{"formula": "Al₂CTe", "sg": "I4̄2d, tetragonal", "xc": "HSE06+D3", "computed band gap Eg [eV]": 1.32}
{"formula": "RbZr₄Cl₅", "sg": "P2₁/m, monoclinic", "xc": "r2SCAN+rVV10", "formation energy from the elements [eV/atom]": -1.69}
{"formula": "Pt₈Hg", "sg": "P3̄m1, trigonal", "xc": "r2SCAN", "atomic volume [Å3/atom]": 15.7}
{"formula": "La₃Al", "sg": "Pm3̄m, cubic", "case": "compare: structure", "xc": "LDA against the same structure relaxed again", "LDA energy above the lower-energy polymorph in the trial report [meV per atom]": 16}
{"formula": "Cs₂MgO₂", "sg": "Ibam, orthorhombic", "xc": "the study of doping limits (r2SCAN, against HSE06's band edges)", "p-type doping limit relative to the valence band maximum [eV]": 0.03}
{"formula": "Mg₂TeSe", "sg": "P4̄m2, tetragonal", "xc": "r2SCAN+rVV10", "theoretical density [g/cm^3]": 3.59, "E_compound − E_competing phases [meV per atom]": 32, "E_coh [eV/atom]": 3.43}
{"formula": "BiCu₂SbS₄", "sg": "P2₁/m, monoclinic", "xc": "HSE06", "computed Eg^dir [eV]": 1.61}
{"formula": "Ge₉N₁₀", "sg": "P6₃/m, hexagonal", "xc": "r2SCAN", "formation energy from the elements [eV/atom]": -0.05}
{"formula": "Hf₄O₇(TeO₃)", "sg": "P2₁, monoclinic", "xc": "HSE06", "computed band gap Eg [eV]": 4.46}
{"formula": "CsGaSe₂-mC64", "xc": "r2SCAN+rVV10", "bulk modulus [GPa]": 28}
{"formula": "Sc₃RhS₆", "sg": "R3, rhombohedral", "xc": "r2SCAN+rVV10", "bulk modulus [GPa]": 99}
{"formula": "MnTiO₄", "sg": "Cmmm, orthorhombic", "xc": "HSE06", "formation energy from the elements [eV/atom]": -2.39}
{"formula": "Ta₃MoGa₂C₃", "sg": "R3m, rhombohedral", "xc": "r2SCAN+rVV10", "theoretical density [g/cm^3]": 11.32, "E_compound − E_competing phases [meV per atom]": 28, "E_coh [eV/atom]": 7.17, "D(EF) [per eV per atom]": 0.29}
{"formula": "CaTa2O5(OH)2", "sg": "Amm2", "xc": "r2SCAN+rVV10", "total magnetic moment per atom [μB per atom]": 0.00}
{"formula": "B8 magnesium telluride", "case": "H in an interstitial position (Hᵢ)", "xc": "r2SCAN+rVV10, against HSE06's band edges", "depth of the donor charge transition level from the CBM [eV]": 0.13, "EA − EV [eV]": 1.38, "depth of the deepest CTL from the closest band edge [eV]": 0.13, "formation energy of interstitial H⁺ with the Fermi level at the valence band maximum [eV]": 1.17}
{"formula": "MoSiO₅", "sg": "P2₁2₁2₁, orthorhombic", "xc": "r2SCAN+U+rVV10", "theoretical density [g/cm^3]": 3.52, "E_compound − E_competing phases [meV per atom]": 105}